First-principles data

Calculations on an erbium-on-strontium substitution in trigonal SrMgZnF6 (P-31c) with r2SCAN with HSE06 band edges yield an E_ZPL (hole capture, initial charge 0) of 6.32 eV, a structural relaxation energy after a defect of charge 0 captures a hole of 2.68 eV, a mean energy of the phonons coupled to hole capture by a centre of charge 0 of 38 meV, a lower limit of the Huang-Rhys parameter for hole capture at q = 0 of 70.3, a ΔEb (classical, nonradiative hole capture, q = 0) of 1.23 eV and a luminescence peak if a centre of charge 0 captures a hole radiatively of 3.64 eV.

With DFT-HSE06, we obtain for the (11-20) surface of BaSrNF (R3m) (ending in BaSrNF over BaSrNF, from the bulk band edges) an ionization energy of 2.43 eV.

Calculations on a nitrogen-on-sulfur substitution in orthorhombic Sr3TeS2 (Immm) with r2SCAN+rVV10 with HSE06 band edges yield a number of unpaired electrons (q = +1) of 2, a number of unpaired electrons (q = 0) of 1 and a number of unpaired electrons (q = -1) of 0.00.

Calculations on an oxygen-on-arsenic substitution in chalcopyrite GaAs0.5P0.5 with r2SCAN with HSE06 band edges yield an emission FWHM at 300 K for electron capture in charge state 0 of 0.38 eV.

With r2SCAN with HSE06 band edges, we obtain for a nitrogen-on-oxygen substitution in monoclinic SrNb2O6 (Wyck. 4e, frac. coords [0.45, 0.64, 0.71]) an E(2+/3+) - E_VBM of 1.82 eV and an E_CBM - E(2+/3+) of 2.72 eV.

Calculations on tetragonal Y2Mo2O7 (I4_1/a) with r2SCAN+U yield an E_above_hull of 0.0 meV per atom and a mass per unit volume of 5.86 g/cm^3.

With DFT-r2SCAN, we obtain for the chlorine-chlorine pair (Cl_Se–Cl_Se) in ZnSe a metastable E(+/2+) - E_VBM of 1.92 eV.

With r2SCAN+U, we obtain for a (010)-oriented orthorhombic Li2FeBr4 surface (Cmmm) (a half-occupied layer of FeBr2 termination above Br) a site-projected magnetic moment of the outermost Fe atoms of 3.61 μ_B.